Calculated properties

optB88-vdW predicts that ordered Cs0.5Rb1.5S (space group P-4m2) has a conduction-band effective mass of 0.33 m_e.